Calculated properties

hydroxylated (001) surface of monoclinic HfO2 with 7.6 bridging OH groups per nm², surface Hf atom (bonded to 6 O, and to N of the adsorbate; 1.1 Å below the adsorbate-free surface's top heavy atom) beside intact adsorbed NH3, 0.95 nm⁻² coverage / PBEsol ΔSCF on r²SCAN+rVV10 geometries (remark: its lab check passed, but had no case like this; less sure for a transition metal in a compound) / ΔBE(Hf 4f7/2) vs. the substrate peak: -0.01 eV